At the r²SCAN, for one domain at 0 K level, Ca1 Na1 Sb1 [F-43m, no. 216] shows a magnitude of the longitudinal piezoelectric coefficient d_33 along c of 0.0 pC/N.